DFT results

With DFT-r2SCAN, we obtain for Au2 Ca1 S1 Si1 Te3 (Cm) a formation enthalpy of -0.53 eV/atom.

Calculations on ScAgS2 (P-421m) with DFT-PBEsol (remark: without LO-TO splitting) yield a highest phonon wavenumber at q = 0 (without LO–TO splitting) of 311 cm⁻¹.

With DFT-r2SCAN, we obtain for Al4 C2 S1 Se1 (I-4) (+1.8% [100]/[001] shear strain) a strain-induced change in total energy of 1.598 meV per atom and a τ of 1.798 GPa.

Calculations on Ta2NiIrPt2Zn2 (C222) (-1.6% biaxial strain in the (001) plane) with CHGNet 0.3.0 (machine-learned potential) (remark: without LO-TO splitting) yield a highest phonon wavenumber at q = 0 (without LO–TO splitting) of 154 cm⁻¹.

With r2SCAN+D3(BJ)-ATM, we obtain for Ba2Mg2SeS3 (Pmm2) (+2% uniaxial strain along [001]) a V/N of 26.2 Å³ per atom.

Calculations on Al3TiRh4 (P4/mmm) with DFT-HSE06 yield a V/N of 13.5 Å³ per atom.

With DFT-HSE06, we obtain for Al2 In1 N1 P2 (Imm2) (biaxially strained by +3% in the (001) plane) a calculated band gap of 1.77 eV.

Calculations on Hf1 Pd2 Sr1 (P4/mmm) with DFT-PBEsol yield a V/N of 21.1 Å³ per atom.